First-principles data

Compound; Symmetry; Case; Method; Result
Ti3TaC2N2(01-18) surface; R-3m, rhombohedral; -; the study of adsorption in HSE06+D4 (starting from r2SCAN's structures); O* adsorption energy ΔE_ads (hybrid DFT, HSE06+D4) -0.30 eV
Y3Zn7Ga4; C2/m; interstitial Be; r²SCAN; "ΔV_rel(Be_i) 19.1 Å³; change in total magnetization of the cell upon insertion of one Be atom 0.00 μB"
β-Al2TiO5; Cmcm, orthorhombic; rhodium on the titanium site; the study of a defect (r2SCAN, against HSE06's band edges); "defect formation energy at mid-gap under the most favorable growth conditions 1.31 eV; ΔHf of the defect at EF = E_VBM + Eg/2 on its energetically preferred site, in its most favorable growth limit 1.31 eV"
CaHgF4; P4/mmm, tetragonal; -; HSE; calculated bandgap energy 4.48 eV
HgAu2GeSeS3; Cm, monoclinic; -; HSE; calculated bandgap energy 1.15 eV
SrCu3As2; P-3m1, trigonal; -; r2SCAN+rVV10; "weighted surface energy of the Wulff shape 0.80 J m-2; relative area of the most exposed facet family in the Wulff construction 37 %; degree of flatness of the equilibrium particle shape 1.158; degree of elongation of the equilibrium particle shape 1; ECS sphericity 0.91; formation energy ΔEf for a 5 nm crystallite -0.331 eV/atom"
NaScSnO4; Pmc21, orthorhombic; -; HSE; calculated minimum vertical gap between the valence and conduction bands 4.67 eV
Nb36IrSi23(011) surface; Pmm2, orthorhombic; -; r²SCAN; surface energy 2.21 J m-2
Nb2C(01-11) surface; P-3m1, trigonal; -; r2SCAN+rVV10; work function Φ 4.42 eV
C15 HfFe2(331) surface; -; -; r²SCAN; work function Φ 3.73 eV
CuGa5O8; F-43m, cubic; interstitial zinc atom; r²SCAN; change in total magnetization of the cell upon insertion of one Zn atom 0.00 μB
Zr4CuO2; P63/mmc; -; r²SCAN; "volumetric mass density 6.95 g/cc; formation energy with respect to competing phases 216 meV/atom; cohesion energy 6.15 eV/atom; electronic DOS g(EF) 0.45 per eV per atom"